Simulation summary

Crystal & Space group & System & Functional & Remark & Result \\
\hline
Zn-Hf codoped zincblende GaN with 16.7% and 16.7% of the cations replaced, respectively & - & σ = 0, single SQS configuration, Ga32Zn8Hf8N48 & r²SCAN+rVV10 & - & effective coordination number of Ga 4.0; average bond length lav of Ga 1.952 Å; effective coordination number of Hf 4.0; average bond length lav of Hf 2.040 Å; effective coordination number of Zn 3.9; average bond length lav of Zn 2.034 Å \\
CuAl2 (copper dialuminide) & I4/mcm, #140 & Cu-site Cr & RPBE & not checked against measurements; it's magnetic in only some functionals & defect formation energy relative to the lowest-energy Cr site at the Cu-rich limit where a native defect becomes spontaneous 0.59 eV; defect formation energy relative to the lowest-energy Cr site at the Al-rich limit where a native defect becomes spontaneous 0.00 eV; defect formation energy relative to the lowest-energy Cr site, with chemical potentials halfway between their extremes 0.02 eV \\
clean Si(001)-(2×1) & - & reaction SiH2Cl2(g) → SiHCl2* + H* (dissociative adsorption; SiHCl2 goes to the P atom and H to the Si atom) at the two atoms of one dimer (bare Si and bare P), surface supercell of 2.36 nm² & RPBE//r²SCAN+rVV10 & not checked against measurements & reactant adsorption energy (negative if bound) 0.21 eV; reaction energy relative to the separated reactants -0.72 eV \\
reactant complex of the gas-phase abstraction Ru(cymene)(tmm) + H → Ru(cyclo[C(CH(CH3)2)CHCHC(CH2)CHCH])(tmm) + H2 & - & doublet; cymene: p-cymene, tmm: trimethylenemethane & ωB97M-V//ωB97X-D3(BJ) & not checked against measurements & 298 K enthalpy referenced to the isolated reactants 0.6 kJ mol⁻¹ \\
gas-phase reaction TeMeCl → TeMe + Cl & - & - & a collision-limit estimate on CCSD(T)//PBE0-D3(BJ) & not checked against measurements; spin-orbit coupling is treated only roughly & log10(k∞,max/s⁻¹) at 200 °C -11.8; log10(k∞,max/s⁻¹) at 300 °C -7.0; log10(k∞,max/s⁻¹) at 400 °C -3.6 \\
Co_Pt point defect in suspended monolayer 1T-PtSe2 & - & - & dielectric-dependent range-separated hybrid r²SCAN & such values missed their lab check & E(-1/0) - E_VBM 1.14 eV; E_CBM - E(-1/0) 1.33 eV; CTL (0/-1) w.r.t. vacuum -5.30 eV \\
IrF6 adsorbed on NH-precovered Ir(111) with 3.9 NH per nm² & - & A = 1.03 nm² & rev-vdW-DF2 & the layer has a lower arrangement that the search missed; the search may have missed a lower arrangement of the layer & Bader net charge Q_ads -1.30 e; work function shift upon adsorption 2.32 eV; highest harmonic vibrational frequency of the adsorbate 620 cm^-1 \\
melt-quenched amorphous InGaZnO4 (quench rate 270 K/ps) & - & O atom (bonded to 2 In and 1 Ga; 3.09 Å from the defect) at an O vacancy holding two H (charge +2; as one H on metal and a hydroxyl; the missing O was bonded to 2 In, 1 Ga and 1 Zn; nearest metals Ga at 1.7 Å, Zn at 2.2 Å, In at 2.3 Å, In at 2.3 Å and In at 3.7 Å) & HSE06 on r²SCAN geometries & such values missed their lab check; a learned potential made the glass & C_Q(¹⁷O) 4.51 MHz \\